First-principles data

1. gaseous PtMe2(cod), name: (1,5-cyclooctadiene)dimethylplatinum: B2GP-PLYP-D3(BJ)//ωB97X-D3(BJ) (remark: not checked against measurements; more diffuse functions might bind the anion more; the ion is at best metastable) first VDE of the corresponding monoanion 0.12 eV
2. clean (110)-oriented RuAl surface, Ga atom (bonded to 3 C, and to 2 Ru and Al of the surface) of intact adsorbed GaMe3, coverage = 1.00/nm2: r2SCAN ΔSCF on r2SCAN+rVV10 geometries (remark: its lab check passed, but had no case like this; its calibration, in a metal, may not carry over; at best metastable, as a reacted form is lower) Fermi-referenced Ga 2p3/2 XPS binding energy calibrated to a single measured peak 1116.17 eV
3. heavily Tl-doped In₂O₃ (Ia-3) with 3.12% substitution on the In sublattice (9.5×10²⁰ cm⁻³), periodic array of neutral dopants, site beside 6 O, at the undoped r2SCAN lattice, site symmetry 2: r2SCAN meta-GGA (remark: not checked against measurements; another form is close in energy, and other methods may prefer it) average Tl nearest-neighbor distance 2.261 angstrom, min. NN distance of Tl 2.192 angstrom, largest distance from Tl to a nearest neighbor 2.299 angstrom, Tl displacement from the substitutional site 0.02 angstrom, mean nearest-neighbour distance at the substitution site in the pristine host 2.189 angstrom, mean lattice strain Δa/a on cell relaxation 0.139 %
4. gaseous ScClBr, name: bromochloroscandium: ωB97M-V//ωB97X-D3(BJ) (remark: not checked against measurements) adiabatic IP 7.18 eV